Calculated properties

According to DFT-r2SCAN, substitutional indium on the gallium site in cubic Ga₇AlAs₈ (space group F4̄3m, No. 216) (ordered alloy, 24g Wyckoff site, 4-fold As coordination, average bond length 2.46 Å) has a Q_Bader(In), q = 0 of 0.83 e. According to DFT-HSE06, Hf on Al's site next to Hf on Al's site in wurtzite AlN (space group P63mc) (charge 0, spin 1, about Cs symmetry, nucleus: Al with 4 N at 1.85 to 1.90 Å, 3.03 Å from the atom with the most spin) (remark: the ground state is unsure; the isotropic part lacks core polarization) has an isotropic hyperfine parameter a for ²⁷Al of 7.35 MHz and a ²⁷Al anisotropic hyperfine constant b (A∥ = a + 2b) of -0.52 MHz. At the DD-r²SCAN level, substitutional scandium on the silicon site neighboring substitutional scandium on the silicon site in 4H-SiC (Si_k–Si_k site pair, M(q = 0) = 0 μ_B, M(q = -1) = 1 μ_B, with the q = -1 state metastable) (remark: the spin is unsure; may be a broken-symmetry spin state; such values missed their lab check) shows a PL FWHM (0 K, electron capture, initial charge 0) of 0.41 eV. According to r²SCAN ΔSCF on r²SCAN+rVV10 geometries, a surface O atom (bonded to Si, and to Sb of the adsorbate; 0.3 Å below the adsorbate-free surface's top heavy atom; one of 2 alike) beside the adsorbed product of the step O-H* + O-Sb(OEt)2* → (O)2Sb(OEt)* + EtOH (earlier: Sb(OEt)3 binds at O-H and loses OEt as EtOH) on a-SiO₂ functionalized with OH at 4.1 groups/nm² (at a coverage of 0.69/nm²) (remark: its lab check passed, but had no case like this; one small patch, and a learned potential made the glass; the surface is metastable, as it has a lower form; the product may have lower forms) has an initial-state contribution to the O 1s core-level shift relative to the substrate peak of -0.57 eV. At the DFT-PBEsol level, Pd6/Ti(0001) (most stable structure located, not reacted with the substrate) (remark: the same calculation in r2SCAN+rVV10 missed its lab check; the program warned about an electronic state; the slab's magnetism may be an artefact) shows a binding energy per atom relative to isolated adatoms (positive = bound) of 0.06 eV, a formation energy per atom with respect to bulk metal of -1.06 eV, a mean adsorption energy per atom relative to free atoms (positive = exothermic) of 5.50 eV and a ΔE of fission into supported clusters of size 3 and 3 of 0.22 eV. According to PBE0-D3(BJ) on r²SCAN+rVV10 geometries, the reaction Nb-O + HCl → Nb-Cl + H-O of one molecule with one Nb-O bond in amorphous phase of Nb₂O₅ (for cleavage of one 1.79 Å bond selected for a low transition-state energy, where the attacked Nb has 6 O neighbors and the departing O has 2 Nb neighbors, with an Nb–O–Nb angle of 144°) (remark: the same calculation in r2SCAN+rVV10 missed its lab check on reaction energies; a learned potential made the glass; other bonds change too; the search is unsure in glasses with a metal; the molecule falls apart with no barrier; the attacked bond doesn't fully break) has an energy of the product minus that of the free molecule plus the empty glass of -0.63 eV. According to DFT-r2SCAN, substitutional tellurium on the arsenic site neighboring substitutional nitrogen on the arsenic site in GaAs (charge state +1) has a Bader charge on a single Ga atom at 1.4 Å from the defect centre of 0.87 e, a Ga Bader charge averaged over 2 atoms located 2.9 Å from the center of the defect of 0.87 e, a Ga Bader charge averaged over 2 atoms located 3.4 Å from the center of the defect of 0.64 e, a Bader charge on a single Ga atom at 3.9 Å from the defect centre of 0.85 e, an As Bader charge averaged over 2 atoms located 4.4 Å from the center of the defect of -0.67 e and a Bader charge on a single Ga atom at 4.5 Å from the defect centre of 0.65 e. According to PBEsol ΔSCF on r²SCAN+rVV10 geometries, an F atom (bonded to Ta; accepting an H bond from O; one of 3 alike) of intact adsorbed TaF5 on HfO₂(1̄11) (monoclinic, hydroxylated, 2.3 terminal OH nm⁻² + 2.3 bridging OH nm⁻²) (at a coverage of 0.76/nm²) (remark: its lab check passed, but had no case like this; partly dissociated, with a bond stretched by over 18%; a bond of the surface opens) has a F 1s BE (vs. E_vac of the adsorbate-free surface, one-point calibration to experiment) of 690.10 eV. At the DFT (LDA) level, monoclinic (P21/c) Hf0.5Zr0.5O2 with Y on 6.25% of the cation sites and P on 6.25% of the cation sites (stress-free, one quasi-random Hf14Zr14Y2P2O64 cell) shows an orientationally averaged static dielectric constant, clamped cell of 17.7, an ε_min^S (static, smallest principal value) of 15.1, an intermediate principal static dielectric constant at constant strain of 17.5 and a largest principal static ε_r at constant strain of 20.5. According to DFT-HSE06, substitutional NH₂ on the Te site in a freestanding 2H-MoTe₂ monolayer (remark: such sites, shapes and spins missed their lab check) has an overall spin moment when the charge is +1 of 0.0 Bohr magnetons and an overall spin moment when the charge is 0 of 1 Bohr magnetons. At the harmonic transition-state theory on RPBE//rev-vdW-DF2 level, bond cleavage in SiH₄* to yield SiH₃* and H* on Ir(111) with an acetylacetonate adlayer of 1.9 ligands nm⁻² (1.61 nm² cell, acac: acetylacetonate) (remark: a bond is so stretched that an adsorbate may be little more than its pieces; the path may rise further; only an estimate, as no saddle converged) shows a log₁₀(k_−1/s⁻¹), reverse step, per site with θ = 1 for each reacting adsorbate, T = 300 °C of -4.4. According to DFT-r2SCAN, an O atom (of a hydroxyl; neighbours Zn at 1.93 Å (which has 4 O), Ga at 1.94 Å (6 O); H at 0.973 Å; 0.97 Å from the defect) at interstitial H (charge -1; as a hydroxyl; nearest metals Zn at 2.3 Å, Ga at 2.4 Å, Zn at 2.9 Å, Ga at 2.9 Å and Ga at 3.1 Å) in amorphous Ga-Zn oxide (Ga:Zn = 2:1) (remark: not checked against measurements; a learned potential made the glass; metals trap two of the electrons; includes a lasting rearrangement of the glass; without the cell's charged background, about 0.2 eV higher per unit of positive charge; with the core hole its sign may differ) has an O 1s binding energy shift in the initial-state approximation, relative to the O mean in the pristine film of 0.04 eV and an initial-state ΔBE(O 1s) vs. the same atom without the defect of 0.74 eV.